Simulation summary

DFT (PBEsol) run on GeNi2 (P63/mmc, #194), using the Ni2Si cell parameters finished: avg. NN distance r_NN = 2.309 angstrom, mean distance between the germanium site and the 11 closest atoms = 2.447 angstrom
PBE+D3(BJ) run on trigonal Te, 1.5 GPa (remark: doubtful) finished: avg. NN distance r_NN = 2.939 angstrom, smallest first-neighbour distance of tellurium = 2.939 angstrom, d_max from Te to its first coordination shell = 2.939 angstrom
DFT (PBEsol) run on O6Pb2SbV (Pmm2, #25), +1% [010] uniaxial strain, lateral dimensions fixed finished: avg. NN distance r_NN = 2.040 angstrom, smallest first-neighbour distance of oxygen = 1.754 angstrom, d_max from O to its first coordination shell = 2.132 angstrom
DFT (PBEsol) run on TaNbN2 (P321), +1.5% uniaxial strain along [1-100], other dimensions held finished: avg. NN distance r_NN = 2.083 angstrom, smallest first-neighbour distance of niobium = 2.046 angstrom, d_max from Nb to its first coordination shell = 2.174 angstrom
DFT (r2SCAN) run on Ga2Sr (P6/mmm, #191), -4.5% [1-100] uniaxial strain, lateral dimensions fixed finished: avg. NN distance r_NN = 2.724 angstrom, smallest first-neighbour distance of gallium = 2.405 angstrom, d_max from Ga to its first coordination shell = 2.445 angstrom
DFT (PBE) run on As2Ge2STe4 (Cm, #8), using the Ge2Sb2STe4 cell parameters finished: avg. NN distance r_NN = 2.596 angstrom, mean distance between the arsenic site and the 6 closest atoms = 3.023 angstrom
DFT (PBE) run on BeSiCSe, sheet, on the lattice of BeSiCTe finished: avg. NN distance r_NN = 1.989 angstrom, thickness between the outermost atoms = 3.224 angstrom, mean distance between the selenium site and the 3 closest atoms = 2.444 angstrom
DFT (PBE) run on InNb2S4Se4Y, sheet finished: avg. NN distance r_NN = 2.513 angstrom, thickness between the outermost atoms = 3.147 angstrom, lattice constant a = 7.292 angstrom, unit-cell parameter b = 13.54 angstrom, mean distance between the yttrium site and the 6 closest atoms = 2.776 angstrom
DFT (LDA) run on MnP-type GePt (Pnma, #62), applied [001]–[010] shear of +6.75% finished: avg. NN distance r_NN = 2.477 angstrom, smallest first-neighbour distance of germanium = 2.477 angstrom, d_max from Ge to its first coordination shell = 2.659 angstrom
DFT (PBEsol) run on Al2CuNi (P2/m, #10), +1% equibiaxial strain in (001), other strain components zero finished: avg. NN distance r_NN = 2.532 angstrom, smallest first-neighbour distance of copper = 2.532 angstrom, d_max from Cu to its first coordination shell = 2.737 angstrom
DFT (PBEsol) run on Ni3RuSi8 (Cmmm, #65), +1% equibiaxial strain in (001), other strain components zero finished: avg. NN distance r_NN = 2.360 angstrom, smallest first-neighbour distance of ruthenium = 2.399 angstrom, d_max from Ru to its first coordination shell = 2.414 angstrom
PBE+D3(BJ) run on P-AuBr (remark: doubtful) finished: avg. NN distance r_NN = 2.485 angstrom, mean distance between the bromine site and the 2 closest atoms = 2.485 angstrom